First-principles data

With DFT (r2SCAN), we obtain for the vacancy-oxygen pair (V_Si–O_i) in zinc-blende SiGe in F-43m, No. 216 (ordered-alloy cell, N↑ − N↓ equivalent to 1 μB with defect charge -1 and 0 μB with defect charge -2) (remark: the same atoms are lower as another defect; this method missed its lab check) a (-1/-2) defect level above the top of the valence band of 0.69 eV and a (-1/-2) defect level below the bottom of the conduction band of 0.08 eV.
Calculations on vanadium at the lanthanum position in hexagonal La2O3 (total spin moment of 1 μB in the +1 charge state and 2 μB in the 0 charge state) with DD-r²SCAN yield a (+1/0) defect level above the top of the valence band of 3.27 eV and a (+1/0) defect level below the bottom of the conduction band of 2.76 eV.
Calculations on the yttrium-hydrogen pair (Y_Zr–H_i) in HfZrO4 (hafnium zirconium oxide) in Pc, No. 7 (net spin moment: 1 μB for charge +1, 0 μB for charge 0, metastable defect configuration for charge 0) with HISS (remark: the same atoms are lower as another defect; the host itself traps this carrier about as well; this method missed its lab check) yield a (+1/0) defect level above the top of the valence band of 0.98 eV and a (+1/0) defect level below the bottom of the conduction band of 5.51 eV.
With HISS, we obtain for Li on Ga's site next to Sc on Ga's site in wurtzite GaN in P63mc (net spin 2 μB at charge 0 and 1 μB at charge -1) (remark: the spin is unsure; this method missed its lab check) a (0/-1) defect level above the top of the valence band of 1.00 eV and a (0/-1) defect level below the bottom of the conduction band of 3.05 eV.
Calculations on an extra titanium atom in CH2-bridged organosilicate glass (SiCOH) with a CH2 bridge fraction of 0.25 (ensemble mean over amorphous models, lowest-energy site in each) with PBEsol on r²SCAN geometries (remark: not checked against measurements; the glass is a bond-switching model; inside a band) yield a (+3/+2) defect level above the top of the valence band of -0.16 eV.
Calculations on B on Si's site next to interstitial Cu in alpha-quartz SiO2 in P3221 (net spin 1 μB at charge -1 and 0 μB at charge -2, in a metastable form at charge -1) with hybrid DFT (HSE06) (remark: it has rearranged away from the named sites; one charge is never the lowest (negative U)) yield a (-1/-2) defect level above the top of the valence band of 4.77 eV and a (-1/-2) defect level below the bottom of the conduction band of 3.05 eV.
Calculations on Ba on Dy's site in Dy2O3 in Ia-3 (on the 8a site with 6 O neighbours at a mean 2.28 Å) with DD-RSH-CAM (remark: the host's gap may be too wide; this method missed its lab check; 4f levels left out) yield a (+1/-1) defect level above the top of the valence band of 1.83 eV and a (+1/-1) defect level below the bottom of the conduction band of 4.89 eV.
With r²SCAN+rVV10 with HSE06 band edges, we obtain for sodium at the molybdenum position (Na_Mo) in hexagonal MoTe2 (remark: a charge may not be stable) a (+1/0) defect level above the top of the valence band of 0.11 eV and a (+1/0) defect level below the bottom of the conduction band of 1.08 eV.